Calculated properties

harmonic transition-state theory on r2SCAN+rVV10//rev-vdW-DF2 run on the reaction Ru(dmpd)2* → Ru(CH3C(CH2)CHC(CH2)CH2)(dmpd)* + H* on Ru(10-15), dmpd: 2,4-dimethylpentadienyl (remark: the same calculation in rev-vdW-DF2 missed its lab check on barriers) finished: log10 of the forward rate constant in s⁻¹ (200 °C) = 6.3, log10 of the forward rate constant in s⁻¹ (300 °C) = 7.4, log10 of the forward rate constant in s⁻¹ (400 °C) = 8.2, log10 of the backward rate constant in s⁻¹ (300 °C, per site at unit coverages) = -8.2, log10 of the reaction probability per collision from the gas (300 °C) = 0.0
harmonic transition-state theory on rev-vdW-DF2 run on IrF6* + B* -> IrF5* + BF* on Ir (111) (remark: this method missed its lab check on barriers; the saddle is only one stage's, and another may be higher; DFT didn't follow the whole path) finished: log10 of the forward rate constant in s⁻¹ (200 °C, per site at unit coverages) = 8.1, log10 of the forward rate constant in s⁻¹ (300 °C, per site at unit coverages) = 8.8, log10 of the forward rate constant in s⁻¹ (400 °C, per site at unit coverages) = 9.4, log10 of the backward rate constant in s⁻¹ (300 °C, per site at unit coverages) = -16.7